{"compound": "cubic TiRh₂Zn", "space_group": "Fm3̄m", "method": "PBEsol", "resistivity at 300 K [μΩ cm]": 13}
{"compound": "trigonal YNi₂P₂", "space_group": "P3̄m1", "method": "r²SCAN", "resistivity at 300 K [μΩ cm]": 19}
{"compound": "TaTi2W3", "space_group": "Amm2", "method": "r²SCAN", "resistivity at 300 K [μΩ cm]": 28}
{"compound": "tetragonal W₃VGeSi₇", "space_group": "P4mm", "method": "PBEsol", "resistivity at 300 K [μΩ cm]": 23}
{"compound": "trigonal SrMgAg₂Ga₂", "space_group": "P3̄m1", "method": "PBEsol", "resistivity at 300 K [μΩ cm]": 16}
{"compound": "tetragonal HfZnAl₂", "space_group": "P4/mmm", "method": "PBEsol", "resistivity at 300 K [μΩ cm]": 6}
{"compound": "tetragonal RuCoNiAl₃", "space_group": "P4mm", "system": "-1% biaxial strain in the (001) plane", "method": "r²SCAN", "resistivity at 300 K [μΩ cm]": 9}
{"compound": "cubic V₆PtCd", "space_group": "Pm3̄", "method": "PBEsol", "remark": "doubtful", "resistivity at 300 K [μΩ cm]": 114}
{"compound": "tetragonal BaMgAl₃", "space_group": "I4̄m2", "method": "r²SCAN", "resistivity at 300 K [μΩ cm]": 23}
{"compound": "cubic RhCuAl₂", "space_group": "Fm3̄m", "method": "r²SCAN", "resistivity at 300 K [μΩ cm]": 11}
{"compound": "cubic ZrAuZn₂", "space_group": "Fm3̄m", "system": "on the lattice of TiAuZn2", "method": "r²SCAN", "resistivity at 300 K [μΩ cm]": 37}
{"compound": "CaLaIr", "space_group": "I4mm", "method": "PBEsol", "resistivity at 300 K [μΩ cm]": 34}